Calculated properties

Task: estimate the r2SCAN+rVV10 result for the etch step (*O)3SiF + HF(g) → (*O)2SiF2 + *OH (HF breaking the Si-O back bond) on amorphous SiO₂ (4.1 OH/nm²) (initial bond lengths at one Si site: Si–F 1.58 Å, Si–O 1.60, 1.61, 1.63 Å, cell area 1.45 nm²) (remark: this method missed its lab check on barriers; one patch of a glass that a learned potential made; one site of one small amorphous model; the reference surface relaxed to a lower form; the surface is metastable, as it has a lower form).
Answer: activation barrier (from the adsorbed state) 1.40 eV